| Formula | Space group | System | Theory | Remark | Net spin moment of the cell [μB] | Largest spin moment on one atom [μB] |
|---|---|---|---|---|---|---|
| Sr3Fe3Si2NbO14 | P321 | Ga substituting for Si, 1 in 6 | BLYP | not the ground state | 44 | 3.875 |